Th5CdAs2Se2 in R-3m | r2SCAN+rVV10 | rigidity modulus 35 GPa | Young's modulus 93 GPa
Mn4Ir3Ge in Pmmm | r²SCAN (remark: the magnetic order is undecided) | net magnetic moment μ 0.1 μB per atom
I6TaV in #84 | r2SCAN+U+rVV10 | density ρ 5.56 g/cm³
MnMoBO4 in Pnma | r2SCAN+U | theoretical direct band gap 3.39 eV
NiSc2SbO6 in P-1 | r2SCAN+U+rVV10 | density ρ 4.85 g/cm³
Hf3Mn2MoN3 in #67, double counting: following, bands: pbesol, kelvin: 600 | PBEsol+DMFT at 600 K | spectral weight on magnetic ions normalised to the total at the poorer edge of the DMFT energy gap, assigned 0 if there is no gap or a broad band sets it 0.00 %
Zn9Be2Mn2As2Te10 in P-4m2 | r2SCAN+rVV10 | net magnetic moment μ 0.0 μB per atom
Bi2Fe4O9 in #55 | r²SCAN | E_form -1.6 eV atom⁻¹
B3Ba2ClO9Sr3 in #20 | r²SCAN | r2SCAN electronic dielectric constant 3.00
AlLa2O4 in #14 | r²SCAN (remark: the magnetic order is undecided) | maximum local magnetic moment 0.12 μB | μ_0M_s 0.11 T
dimolybdenum trioxide in #71 | r2SCAN+U | density ρ 6.37 g/cm³
CuHgPu in #74 | r²SCAN | E_form -0.2 eV atom⁻¹
YTi3O6 in Ia-3, double counting: following, bands: pbesol, kelvin: 600 | PBEsol+DMFT at 600 K | share of a single magnetic ion species in the poorer gap edge's states by dynamical mean field theory (DMFT) 89 %
FeHfS5Zr in #13 | r2SCAN+rVV10 | volume 22 A^3/atom
C6Mg5N12Rh in #12 | r²SCAN | volume 11 A^3/atom
HgLiPb2 in #166 | r²SCAN | net magnetic moment μ 0.0 μB per atom